Computed values

| compound | symmetry | case | method | electron affinity [eV] |
|---|---|---|---|---|
| SnGe | R3̄m, #166 | (112̄0) slab, 6.6 Å film, hydrogen-capped | PBE | 4.0 |
| GeSi₃ | P3m1, #156 | (112̄0) slab, 7.7 Å film, hydrogen-capped | LDA | 3.3 |